| compound | symmetry | theory | direct optical absorption onset E$_{onset}$ at 1 μm⁻¹ [eV] | theoretical offset of the absorption onset above the band gap [eV] | direct optical absorption onset E$_{onset}$ at 10 μm⁻¹ [eV] | optical absorption coefficient for vertical transitions at a wavelength of 589 nm [per μm] | ideal PCE at 0.5 μm absorber thickness (direct transitions only) [%] |
|---|---|---|---|---|---|---|---|
| monoclinic K$_{2}$LaAcS$_{4}$ | P2/m | r2SCAN+rVV10 shifted to the HSE06 gap | 3.76 | 0.18 | 3.92 | 0.00 | 0.4 |
| MgHg2F6 | P42/mnm | r2SCAN shifted to the HSE06 gap | 4.38 | 0.80 | 5.32 | 0.00 | 0.0 |
| Tl2YInBr6 | R3 | r2SCAN+rVV10 shifted to the HSE06 gap | 3.55 | 0.18 | 3.77 | 0.00 | 1.2 |
| C15H12AuNO2 | P-1 | r2SCAN+rVV10 shifted to the HSE06 gap | 3.25 | 0.00 | 3.82 | 0.00 | 2.5 |
| tetragonal Cs$_{4}$Ca$_{3}$Cl$_{10}$ | I4/mmm | r2SCAN+rVV10 shifted to the HSE06 gap | 6.83 | 0.18 | 7.33 | 0.00 | 0.0 |
| orthorhombic Sr$_{2}$ZnO$_{3}$ | Pnma | r2SCAN shifted to the HSE06 gap | 4.33 | 0.03 | 5.16 | 0.00 | 0.0 |
| Li5NbO5 | C2/m | r2SCAN shifted to the HSE06 gap | 4.92 | 0.29 | 5.39 | 0.00 | 0.0 |
| monoclinic RbPb$_{2}$LaBr$_{8}$ | P2/m | r2SCAN shifted to the HSE06 gap+SOC | 3.55 | 0.30 | 3.78 | 0.00 | 1.1 |